First-principles data

## Rb2PbHgF6 in Fm-3m, no. 225
r2SCAN shifted to the HSE06 gap results
refractive index in the long-wavelength limit: 1.65
high-frequency dielectric constant ε_∞: 2.73
refractive index at 589 nm: 1.70
Abbe no.: 19
E_onset (direct absorption, α = 1/μm): 4.17 eV
calculated E_onset − E_g: 0.82 eV

## La4Ni in I4/m, no. 87
DFT (r2SCAN) results
E_f: -0.1 eV atom⁻¹

## trirutile CoTa2O6
r2SCAN+U results
average electron effective mass: 2.30 m0

## Sr2BiAlO6 in Fm-3m, no. 225
DFT (r2SCAN) results
calculated minimum vertical band gap in the presence of SOC: 0.96 eV